First-principles data

Q: What does LAK on r2SCAN geometries give for scandium-doped R3m InGaZnO4 with a dopant concentration of 3.1×10²¹ cm⁻³ (25% of the indium sites) (crystalline, Ga and Zn in distinct layers, ordered neutral dopants, lattice constants fixed at pristine r2SCAN values, SOC neglected) (remark: not checked against measurements)?
A: The number of delocalized host-band carriers per dopant atom is 0.00.